W2AlB2 (Cmmm), (010) surface / DFT (r2SCAN) / surface energy: 2.4 J/m2
cubic Ti4Ir7Ge6 (Im-3m), (211) facet / DFT (r2SCAN) / surface energy: 1.7 J/m2
BaSrTe2 (P4/mmm), (001) surface / r2SCAN+rVV10 / surface energy: 0.4 J/m2
tetragonal V5Mn2Ru (P4/mmm), (112) facet / DFT (r2SCAN) / surface energy: 2.7 J/m2
Ta3Co2OsN (Fd-3m), (311) surface, no spin / DFT (r2SCAN) / surface energy: 3.1 J/m2
rhombohedral Ti2TcFe (R-3m), (10-11) facet / DFT (r2SCAN) / surface energy: 2.6 J/m2
triclinic LiZn3InS5 (P1), (342) facet / DFT (r2SCAN) / surface energy: 0.6 J/m2
CaSc4O6 (Cmcm), (001) surface / DFT (r2SCAN) / surface energy: 1.2 J/m2
hexagonal La3Ni2PtAl3 (P-62m), (11-21) facet, spin-unpolarized / DFT (r2SCAN) / surface energy: 1.1 J/m2
tetragonal Li5Bi4S9 (I4/mmm), (110) facet / r2SCAN+rVV10 / surface energy: 0.4 J/m2
monoclinic boron sulfide (Cc), (010) facet / DFT (r2SCAN) / surface energy: 0.1 J/m2
orthorhombic ZnBe3Te4 (Pmn2_1), (110) facet / r2SCAN+rVV10 / surface energy: 0.5 J/m2